We ran r²SCAN+U on Li8Mn3GeO9 in P31m and found that its shear modulus is 29 GPa and its Young's modulus is 78 GPa.

We ran DFT (r2SCAN) on Ta₇Zn₄Mg₈LiN₂₀ in P1 and found that its shear modulus is 51 GPa and its Young's modulus is 134 GPa.

We ran DFT (r2SCAN) on ZnNiP₂ in P3̄m1 and found that its shear modulus is 39.5 GPa and its Young's modulus is 107 GPa.

When Mn3Co6Ge2P in P-3m1 is calculated with DFT (r2SCAN), the shear modulus is 102 GPa and the Young's modulus is 266 GPa.

We ran DFT (r2SCAN) on Ni2Pd9CdTe2 in P4/mmm and found that its shear modulus is 44 GPa and its Young's modulus is 119 GPa.

When NbKTe₂ in R3̄m is calculated with DFT (r2SCAN), the shear modulus is 19 GPa and the Young's modulus is 47 GPa.

When Zr₂ScSiP₂S₁₂Cl in P1̄ is calculated with r²SCAN+rVV10, the shear modulus is 10 GPa and the Young's modulus is 26 GPa.

We ran r²SCAN+U on Ga₃Ni₂LiO₇ in C2/m and found that its shear modulus is 39 GPa and its Young's modulus is 102 GPa.

When CrHfAs in Pnma is calculated with DFT-PBEsol, the shear modulus is 86 GPa and the Young's modulus is 218 GPa.

We ran r²SCAN+rVV10 on AlIn₂AsSe₃ in Cm and found that its shear modulus is 21 GPa and its Young's modulus is 52 GPa.

We ran r²SCAN+rVV10 on ReN₂H₈O₃ in P1 and found that its shear modulus is 40 GPa and its Young's modulus is 98 GPa.

We ran DFT (r2SCAN) on Zn3(PO4)2 in Fdd2 and found that its shear modulus is 23 GPa and its Young's modulus is 56 GPa.

We ran DFT (r2SCAN) on YOsO4 in P2/c and found that its shear modulus is 57 GPa and its Young's modulus is 152 GPa.

We ran r²SCAN+U on MnZnGeO₄ in Pnma and found that its shear modulus is 48 GPa and its Young's modulus is 127 GPa.

When Ru₃CaSr₅H₁₈ in Imm2 is calculated with DFT (r2SCAN), the shear modulus is 35 GPa and the Young's modulus is 87 GPa.

When Zn₂MnAs₂ in R3̄m is calculated with DFT (r2SCAN), the shear modulus is 29 GPa and the Young's modulus is 77 GPa.